Computed values

When MnRh4Al3 (Im-3m) is calculated with DFT-PBE, the density is 8.34 g/cm³, the formation energy ΔE$_{cp}$ relative to the most competing phases is -15 meV/atom, the atomization energy per atom is 5.52 eV atom⁻¹ and the density of states at the Fermi energy is 0.20 per eV per atom. We ran r2SCAN+rVV10 on Be$_2$NI (P$\bar{4}$2$_1$m, tetragonal) and found that its net magnetization is 0.00 μB per atom. When TlCd2Cl5 (P-3m1) is calculated with HSEsol, the calculated E$_g$ (direct) is 4.33 eV, the density is 4.50 g/cm³ and the formation energy ΔE$_{cp}$ relative to the most competing phases is 51 meV/atom. We ran r2SCAN+rVV10 on DyBO3 (C2/c) and found that its density is 6.83 g/cm³ and its formation energy ΔE$_{cp}$ relative to the most competing phases is -66 meV/atom. Experiment gives DyBO3 (χ-DyBO3 (triclinic), P-1) a density of 7.113 g/cm³ (polymorph made under high pressure).